DFT results

| Formula | System | Method | Remark | Result |
|---|---|---|---|---|
| antipolar orthorhombic (Pbca) Hf0.5Zr0.5O2 with N on 3.12% of the anion sites and F on 3.12% of the anion sites | zero pressure, one Hf16Zr16O60N2F2 SQS | r2SCAN+rVV10 | - | effective coordination number of N 4.0; mean bond length around N 2.121 Å; effective coordination number of F 2.9; mean bond length around F 2.248 Å |
| the gas-phase protolysis Ta(CH3)3Cl2 + HBr → Ta(CH3)3BrCl + HCl | - | transition-state theory with Eckart tunneling on ωB97M-V//ωB97X-D3(BJ) | this method missed its lab check on rates | base-10 logarithm of the limiting high-pressure rate constant k∞ in cm³ molecule⁻¹ s⁻¹ at 100 °C -21.7; base-10 logarithm of the limiting high-pressure rate constant k∞ in cm³ molecule⁻¹ s⁻¹ at 200 °C -19.9; base-10 logarithm of the limiting high-pressure rate constant k∞ in cm³ molecule⁻¹ s⁻¹ at 300 °C -18.7; base-10 logarithm of the limiting high-pressure rate constant k∞ in cm³ molecule⁻¹ s⁻¹ at 400 °C -17.9 |
| one silicon atom on suspended defect-free graphene | - | transition-state theory on r2SCAN+rVV10 | not checked against measurements; bonds of the sheet break open; the atom probably desorbs more easily than it passes; assumes that the spin changes freely; rough, by a factor of ten or more; no tunnelling | base-10 logarithm of the through-sheet barrier-crossing rate in s⁻¹ (from the landing position, 25 °C) -100.1; log10 of the prefactor for crossing the barrier through the sheet in s⁻¹, from where it lands, 25 °C 11.3; base-10 logarithm of the through-sheet barrier-crossing rate in s⁻¹ (from the landing position, 400 °C) -37.9; log10 of the prefactor for crossing the barrier through the sheet in s⁻¹, from where it lands, 400 °C 11.4 |
| bare (110) surface of InAs | etch step PF3(g) → F (on 1 In) + PF2 (on 1 As) (PF3 breaking its P-F bond), 1.57 nm² surface cell | r2SCAN+rVV10 | the saddle may be that of another motion | dipole change Δμ per cell along the outward surface normal (TS minus starting surface) -0.30 e Å |